{"compound": "ordered CoGe0.25Si0.75", "space_group": "#146", "method": "GGA-PBE", "ΔE_f [eV atom⁻¹]": -0.49}
{"compound": "SiGe", "space_group": "I-4m2", "method": "r²SCAN", "ΔE_f [eV atom⁻¹]": 0.45}
{"compound": "ordered W0.5Mo0.5Se0.25Te1.75", "space_group": "#6", "method": "rev-vdW-DF2", "ΔE_f [eV atom⁻¹]": -0.20}
{"compound": "Ru7Si4 (ruthenium silicide)", "space_group": "#187", "method": "MACE-MPA-0 (machine-learned potential)", "ΔE_f [eV atom⁻¹]": -0.25}
{"compound": "ScBiAl2O6", "space_group": "R3", "method": "DFT-LDA", "ΔE_f [eV atom⁻¹]": -2.91}
{"compound": "HoNiAs (holmium nickel arsenide)", "space_group": "#194", "method": "GGA-PBE", "ΔE_f [eV atom⁻¹]": -1.06}
{"compound": "PbZnBiI (lead zinc bismuth iodide)", "space_group": "#187", "method": "rev-vdW-DF2", "ΔE_f [eV atom⁻¹]": -0.15}
{"compound": "InAl2AsSb2", "space_group": "I-4m2", "method": "DFT-LDA", "ΔE_f [eV atom⁻¹]": -0.18}
{"compound": "KLiSe2", "space_group": "P63/mmc", "method": "PBE+D4", "remark": "doubtful: it includes the strain energy of another functional's geometry", "ΔE_f [eV atom⁻¹]": -0.74}
{"compound": "PtNiCu2Al4", "space_group": "Pmmm", "method": "GGA-PBE", "ΔE_f [eV atom⁻¹]": -0.50}
{"compound": "Sr2TiSnO6 (strontium titanium tin oxide)", "space_group": "#87", "method": "RPBE", "ΔE_f [eV atom⁻¹]": -2.67}
{"compound": "AuPdSi2 (gold palladium silicide)", "space_group": "#63", "method": "r²SCAN", "remark": "doubtful: it includes the strain energy of another functional's geometry", "ΔE_f [eV atom⁻¹]": -0.02}
{"compound": "ordered SnHg3Se2.5Te1.5", "space_group": "#6", "method": "DFT-LDA", "remark": "doubtful: it includes the strain energy of another functional's geometry", "ΔE_f [eV atom⁻¹]": -0.13}
{"compound": "intermetallic FePdPt2", "space_group": "#47", "method": "GGA-PBEsol", "ΔE_f [eV atom⁻¹]": -0.16}
{"compound": "ScInO3 (scandium indium oxide)", "space_group": "#155", "method": "MS2", "remark": "doubtful: it includes the strain energy of another functional's geometry", "ΔE_f [eV atom⁻¹]": -2.62}
{"compound": "In5AlP4As2", "space_group": "#156", "method": "AM05", "remark": "doubtful: it includes the strain energy of another functional's geometry", "ΔE_f [eV atom⁻¹]": -0.24}